A neutral As-on-Se antisite in Tl3AsSe3 (R3m) (28-atom cell) was studied in PBE, where its net magnetic moment of the simulation cell (spin only) equals 0.999 μ_B and its highest spin magnetic moment among all atomic sites equals 0.239 μ_B. Within LDA, V_Se (q = 0) in selenium (Se) (P3121, No. 152) (27-site supercell) (remark: doubtful) is found to have a net magnetic moment of the simulation cell (spin only) of 0.001 μ_B. Mg_Mn (site 2 of 2) in NbMn3Li2O8 (C2/m, No. 12) (site fraction 1/6) was studied in r2SCAN, where its net magnetic moment of the simulation cell (spin only) equals 11 μ_B and its highest spin magnetic moment among all atomic sites equals 3.634 μ_B. V_Be (q = 0) (next to 1 Se and 3 Te) in Zn3Be2Se2Te3 (Cm, No. 8) (30-site supercell) was studied in WC, where its net magnetic moment of the simulation cell (spin only) equals 0.000 μ_B and its highest spin magnetic moment among all atomic sites equals 0.000 μ_B. Within PBE+U, N_O in titanium dioxide-II (Pbcn, No. 60) (site fraction 1/16) is found to have a net magnetic moment of the simulation cell (spin only) of 1 μ_B and a highest spin magnetic moment among all atomic sites of 0.768 μ_B. Within PBE+D3, Si4O7N (P1, No. 1) (dopant pair: middle) is found to have a net magnetic moment of the simulation cell (spin only) of 2 μ_B and a highest spin magnetic moment among all atomic sites of 0.551 μ_B. Within PBE, V_P (q = 0) (site 3 of 6) in Ga5InP6 (P1, No. 1) (24-site supercell) (remark: doubtful) is found to have a net magnetic moment of the simulation cell (spin only) of 0.435 μ_B and a highest spin magnetic moment among all atomic sites of 0.063 μ_B. Within WC, V_In (q = 0) in AlInPSb (R3m, No. 160) (28-site supercell) (remark: doubtful: the moment doesn't fit the electron count, so bands are partly filled on this k-mesh) is found to have a net magnetic moment of the simulation cell (spin only) of 1.683 μ_B and a highest spin magnetic moment among all atomic sites of 0.455 μ_B. Within PBEsol, C substituting for N (site 7 of 8) in GeSi5N8 (Pm) (1 in 16) is found to have a net magnetic moment of the simulation cell (spin only) of 0.999 μ_B and a highest spin magnetic moment among all atomic sites of 0.341 μ_B. Bi_Se in Zn2SeTe (R3m, No. 160) (x_Bi = 14.3%) was studied in mBJ (remark: doubtful), where its net magnetic moment of the simulation cell (spin only) equals 1 μ_B. Within PBE0, V_As (q = 0) in ZnNaAs (P4/nmm, No. 129) (24-site supercell) (remark: doubtful) is found to have a net magnetic moment of the simulation cell (spin only) of 0.000 μ_B and a highest spin magnetic moment among all atomic sites of 0.000 μ_B. Within PBE+D3(BJ), Pb_Ga (next to 1 Ga and 3 S) in GaInSSe (P3m1, No. 156) (site fraction 1/8) (remark: doubtful: the moment doesn't fit the electron count, so bands are partly filled on this k-mesh) is found to have a net magnetic moment of the simulation cell (spin only) of 0.667 μ_B and a highest spin magnetic moment among all atomic sites of 0.099 μ_B. Within PBEsol, Al substituting for Si (site 2 of 2) in GeSi2N4 (P21/m) (1 in 8) (remark: doubtful: the moment doesn't fit the electron count, so bands are partly filled on this k-mesh) is found to have a net magnetic moment of the simulation cell (spin only) of 0.667 μ_B and a highest spin magnetic moment among all atomic sites of 0.151 μ_B. Within PBE, Cu_Zn (site 3 of 3) in Zn3Hg2MgS6 (Cm, No. 8) (site fraction 1/6) (remark: doubtful) is found to have a net magnetic moment of the simulation cell (spin only) of 0.266 μ_B and a highest spin magnetic moment among all atomic sites of 0.091 μ_B. Within PBE, Pb_Ga in GaIn3O6 (R3, No. 146) (site fraction 1/4) (remark: doubtful) is found to have a net magnetic moment of the simulation cell (spin only) of 0.437 μ_B and a highest spin magnetic moment among all atomic sites of 0.089 μ_B. V_Ge (q = 0) (site 2 of 2) in YGe2NbO8 (I-4, No. 82) (24-site supercell) was studied in PBEsol, where its net magnetic moment of the simulation cell (spin only) equals 4 μ_B and its highest spin magnetic moment among all atomic sites equals 0.564 μ_B. Within PBE, V_Ge (q = 0) (site 1 of 2) in ZrHfGe2O8 (I-4, No. 82) (24-site supercell) is found to have a net magnetic moment of the simulation cell (spin only) of 4 μ_B. Ge_P in hexagonal lithium phosphide (P63/mmc, No. 194) (12.5% Ge-doped, under +2% (0001) epitaxial strain) was studied in optB88-vdW (remark: doubtful), where its net magnetic moment of the simulation cell (spin only) equals 0.004 μ_B and its highest spin magnetic moment among all atomic sites equals 0.002 μ_B. Li_Si (q = 0) in lithium metasilicate (Li2SiO3) (Cmc21, No. 36) (36-site supercell) was studied in PBEsol+D3(BJ), where its net magnetic moment of the simulation cell (spin only) equals 3 μ_B and its highest spin magnetic moment among all atomic sites equals 1.124 μ_B. Within PBE, Ge substituting for P (site 1 of 2) in Al2PAs (R3m) (1 in 8) (remark: doubtful: the moment doesn't fit the electron count, so bands are partly filled on this k-mesh) is found to have a net magnetic moment of the simulation cell (spin only) of 0.548 μ_B and a highest spin magnetic moment among all atomic sites of 0.058 μ_B. Ag substituting for Cd (3-fold site) in KCd4P3 (R-3m) (under -3% of biaxial strain in the (0001) plane, 6.25% Ag) was studied in LDA (remark: doubtful), where its net magnetic moment of the simulation cell (spin only) equals 0.002 μ_B and its highest spin magnetic moment among all atomic sites equals 0.000 μ_B. N_O (site 1 of 2) in Zr2SrBaO6 (I-42m, No. 121) (x_N = 16.7%) was studied in PBE, where its net magnetic moment of the simulation cell (spin only) equals 1 μ_B and its highest spin magnetic moment among all atomic sites equals 0.510 μ_B. Within PBE, V_Te (q = 0) (site 2 of 4) in a sheet of Sb4AsTe4Br (20-site supercell) is found to have a net magnetic moment of the simulation cell (spin only) of 0.001 μ_B and a highest spin magnetic moment among all atomic sites of 0.000 μ_B. Within revPBE+D3(BJ), Al_i (q = 0) in AlGaO3 (R-3, No. 148) (40-site supercell) is found to have a net magnetic moment of the simulation cell (spin only) of 1 μ_B and a highest spin magnetic moment among all atomic sites of 0.457 μ_B.